DFT results

η-Mn3N2 (space group I4/mmm, no. 139), Pt_Mn defect (5-fold site), site fraction 1/24 by DFT-HSE06 → net spin moment of the cell 5.045 μB, largest spin moment on one atom 4.095 μB
Ti5Pd3 (space group P4/mmm, no. 123) by SevenNet-0 (machine-learned potential) (remark: doubtful: it relaxed to a cell whose proportions differ from the given one's by over 8%) → bulk modulus 149 GPa
IrCo5 (space group P-62m, no. 189), Zn_Co defect (next to 9 Co and 3 Ir), site fraction 1/30 by r2SCAN+rVV10 → density of states within about 0.4 eV of the Fermi level 0.807 states/eV per atom, spin polarisation near the Fermi level -61.89 %, largest spin moment on one atom 1.932 μB
Mg2Fe3Sn (space group R-3m, no. 166), Pb_Mg defect, site fraction 1/8 by PBEsol+DMFT → largest lasting moment of a d shell in the paramagnet 1.820 μB, largest instantaneous moment of a d shell 2.314 μB
Ba3Au9Sn2 (space group C2/m, no. 12), Vac_Ba^{×} defect (18-fold site), 28-atom cell, chemical potentials of the pure elements by DFT-r2SCAN → formation energy 3.8 eV
SrCa2Zn2Ga2 (space group R-3m, no. 166) by PET-OMAD-S (machine-learned potential) (remark: without LO-TO splitting) → highest zone-center phonon frequency 194 cm-1
LaNi2Ga (space group P6_3/mmc, no. 194) by mBEEF → computed band gap 0.0 eV
Zr3Ir2RhGa3 (space group P-62m, no. 189) by HISS → density of states within about 0.2 eV of the Fermi level 0.384 states/eV per atom
MgRuCoSi (space group F-43m), (110) surface, 12.3 Å film by DFT-r2SCAN → work function 4.2 eV
VS (space group P-6m2, no. 187) by DFT-r2SCAN → lattice constant a 3.142 Å, lattice constant c 3.070 Å
Sr2Ca2In2N(110) (space group I4_1/amd, no. 141), 3.6 Å thick film by DFT-PBEsol → work function 2.4 eV
Ag9Cu (space group P4/mmm, no. 123) by BEEF-vdW → density of states within about 0.2 eV of the Fermi level 0.274 states/eV per atom
Fe4Pt4Ni(110) (space group I4/mmm, no. 139), 11.4 Å thick film by DFT-PBEsol → net magnetic moment 1.5 μB/atom
Mg2Cd2ZnS5(100) (space group Imm2, no. 44), 4.0 Å thick film by HSE12s+SOC (remark: doubtful: it includes the strain energy of another functional's geometry) → surface energy 0.4 J/m2
TaPd9Ga2 (space group I4/mmm) by DFT-PBEsol → computed band gap 0.0 eV
monoclinic FeAsO4 (space group P21/c), (001) surface, 11.0 Å film by r2SCAN+rVV10 (remark: not the ground state) → largest spin moment on one atom 3.968 μB
Ru2Cl5I (space group Amm2), neutral Cl vacancy (site 2 of 3), 32-atom cell, from the pure elements by r2SCAN+SOC (remark: doubtful: it includes the strain energy of another functional's geometry) → formation energy 2.6 eV
HfZr5S2Se10 (space group P1, no. 1) by rev-vdW-DF2 (remark: doubtful: the gap is so narrow that the bands may be inverted) → hole mass (harmonic mean over directions) 0.465 m_e
Hf2Zn3(001) (space group Cmcm, no. 63), 6.3 Å thick film by PET-OMAD-S (machine-learned potential) → surface energy 1.7 J/m2
chalcopyrite MgSiP2, Ir_Mg defect, site fraction 1/10 by mBJ → net spin moment of the cell 1 μB, largest spin moment on one atom 0.435 μB
Pt2Cu (space group P63/mmc), (0001) surface, 6.6 Å film by PBEsol+SOC (remark: doubtful) → density of states within about 0.2 eV of the Fermi level 1.204 states/eV per atom
Ti2Rh (space group I4/mmm, no. 139), Hf_Rh defect, site fraction 1/9 by DFT-HSE06 → density of states within about 0.4 eV of the Fermi level 0.564 states/eV per atom
UCuSb2(101) (space group P4/nmm, no. 129), 3.9 Å thick film by PBEsol+SOC → surface energy 1.1 J/m2
LaScTiIr2 (space group I-4m2, no. 119) by r2SCAN+D3(BJ)-ATM → volume 21 Å³/atom